Calculations on interstitial-type H defect near the interface of a monoclinic HfO2(001) layer on non-crystalline SiO2 (0.6 Å into the monoclinic HfO2 from interface 2, bonded to 1 O at charge +2, bonded to 1 Hf + 1 Si at charge -1) with r2SCAN (remark: one site in one model; one charge is only metastable; its depth differs with its charge; the same calculation in HSE06 missed its lab check) yield a Fermi level above the monoclinic HfO2 VBM at which charge states +2 and +1 have equal formation energy of -0.99 eV.